crystal	symmetry	case	method	remark	⟨d(O–Si)⟩ over 4 Si neighbors of the defect O [Å]	net integrated spin magnetization [Bohr magnetons]
4H-SiC	P63mc	interstitial O, 4H polytype, charge -2, C3v symmetry	r2SCAN	further local modes may be missing	1.786	0